Simulation summary

Crystal	Space group	Functional	Remark	Formation energy per atom [eV/atom]	measured
Y6In3PN2	C2/m	r2SCAN+SOC	-	-1.18	-
Hf2ZrCN	R3m	SCAN	doubtful: it includes the strain energy of another functional's geometry	-1.29	-
VIr2Zn	P4/mmm	HSE06	-	-0.51	-
Y2CoNiB2N2	P-4m2	TPSS	-	-1.14	-
In3S2	R-3m	PBEsol	-	-0.40	-
In2Ga2SSe3	Pm	PET-MAD-S 1.6+D3(BJ) (machine-learned potential)	-	-0.69	-
Cd2ZnSeS2	Cmc21	PBEsol	-	-0.66	-
BaSrLaTaO6	R3	MACE-MPA-0 (machine-learned potential)	-	-3.25	-
RbZn2AlS4	I-42m	PBEsol	-	-0.88	-
HfRuIrAl	F-43m	HSE06	doubtful: it includes the strain energy of another functional's geometry	-1.24	-
Rh3Al	P63/mmc	r2SCAN+SOC	-	-0.50	-
SrZnP	C2/m	HSE06	-	-0.83	-
TaNbPdNi	P4mm	LDA	-	-0.26	-
CaRuSn	P4/nmm	PET-OMat-S (machine-learned potential)	-	-0.38	-
In2O3	Pnma	PBEsol	-	-1.44	In2O3 (cubic, Ia-3): formation enthalpy = -925.79 kJ/mol, or -1.919 eV/atom (298.15 K)
NbNiCu2	Pmmn	SevenNet-0 (machine-learned potential)	doubtful: it relaxed to a cell whose proportions differ from the given one's by over 8%	-0.06	-